Task: estimate the PBEsol result for the Cr3Si-type trimolybdenum silicide(221) surface.
Answer: surface energy 3.2 J m-2

Task: estimate the r²SCAN result for Nb2AlB6 (P6/mmm).
Answer: formation energy from the elements -0.5 eV per atom

Q: What does r²SCAN give for the C interstitial in Mg₂Pt₆B (P4/mmm)?
A: The E_bind (single C interstitial) is -0.85 eV, the volume change on inserting one C atom is 11.5 Å^3 and the change in total magnetization of the cell upon insertion of one C atom is 0.00 μB.

Task: estimate the r²SCAN result for ZnPdP₂O₇ (Imma).
Answer: B_0 105 GPa